Computed values

Mn₃Si [Pm3̄n, no. 223] by HISS (remark: doubtful) => Hill shear modulus 60.14 GPa, modulus of elasticity (Hill average) 141.8 GPa, C11 180.5 GPa, C12 20.32 GPa, C44 49.59 GPa, VRH Poisson's ratio 0.179
Mg₆HfO₈ [Fm3̄m, no. 225] by MACE-MPA-0 (machine-learned potential) => Hill shear modulus 84.64 GPa, modulus of elasticity (Hill average) 207.1 GPa, C11 202.6 GPa, C12 86.01 GPa, C44 108.7 GPa, VRH Poisson's ratio 0.224